First-principles data

tetragonal Ir3Co4Rh (space group P4mm) by optPBE-vdW → ΔEf 0.04 eV per atom
trigonal BaMgAg2Nb2O8 (space group P-3) by TM (remark: doubtful: it includes the strain energy of another functional's geometry) → ΔEf -2.24 eV per atom